Simulation summary

Task: estimate the DFT-PBE result for coloradoite (HgTe).
Answer: relative energy vs. the P3121 polymorph -58.73 meV/atom

Task: estimate the rigid-ion Morse (force field) result for TiO2 (P6222).
Answer: relative energy vs. the P3121 polymorph -0.01 meV/atom

Q: What does DFT-PBE give for low cristobalite (SiO2)?
A: The relative energy vs. the P3121 polymorph is -7.69 meV/atom.

Q: What does PET-MAD-S 1.6 (machine-learned potential) give for Se (Pbam, no. 55) (remark: doubtful: it includes the strain energy of another functional's geometry)?
A: The relative energy vs. the P3121 polymorph is 185.3 meV/atom.

Q: What does DFT-PBE give for AlNO4 (I-4, no. 82) (remark: doubtful: it includes the strain energy of another functional's geometry)?
A: The relative energy vs. the P3121 polymorph is -51.26 meV/atom.

Q: What does DFT-PBE give for alpha-quartz GeO2 (P3221, no. 154)?
A: The relative energy vs. the P3121 polymorph is 0.00 meV/atom.

Q: What does DFT-PBEsol give for AlPO4 (I-4, no. 82) (remark: doubtful: it includes the strain energy of another functional's geometry)?
A: The relative energy vs. the P3121 polymorph is -3.11 meV/atom.

Task: estimate the PET-OMat-S (machine-learned potential) result for CrVO4-type FePO4.
Answer: relative energy vs. the P3121 polymorph 16.23 meV/atom

Q: What does DFT-r2SCAN give for BeF2 (Fm-3m, no. 225) (remark: doubtful: it includes the strain energy of another functional's geometry)?
A: The relative energy vs. the P3121 polymorph is 918.6 meV/atom.

Task: estimate the MS2 result for zinc-blende HgSe (F-43m, no. 216) (remark: doubtful: it includes the strain energy of another functional's geometry).
Answer: relative energy vs. the P3121 polymorph -109.2 meV/atom

Q: What does B3PW91 give for trigonal Te (P3221) (remark: doubtful: it includes the strain energy of another functional's geometry)?
A: The relative energy vs. the P3121 polymorph is -0.07 meV/atom.

Q: What does DFT-PBE give for GaPO4 (C2221, no. 20)?
A: The relative energy vs. the P3121 polymorph is -5.33 meV/atom.